DFT results

Sn₂MgAg₂Cl₈ (C2/m, no. 12) by HSE06 -> calculated smallest direct gap 4.25 eV